{"compound": "tetragonal Mg2ZrNi4Ge", "space_group": "P4/mmm", "method": "HSE", "enthalpy of formation [eV per atom]": -0.26}